Simulation summary

| compound | space group | system | method | remark | length of the most stretched Cu–Be bond at 7.5% tensile strain [Å] | length of the most stretched Cu–Be bond at 10% tensile strain [Å] | length of the most stretched Cu–Be bond at 12.5% tensile strain [Å] | length of the most stretched Cu–Be bond at 15% tensile strain [Å] | length of the most stretched Cu–Be bond at 17.5% tensile strain [Å] | length of the most stretched Cu–Be bond at 20% tensile strain [Å] |
|---|---|---|---|---|---|---|---|---|---|---|
| intermetallic CuBe | Pm-3m, No. 221 | under [110] uniaxial tensile stress | r2SCAN meta-GGA | past the first instability in r2SCAN | 2.401 | 2.435 | 2.471 | 2.507 | 2.546 | 2.585 |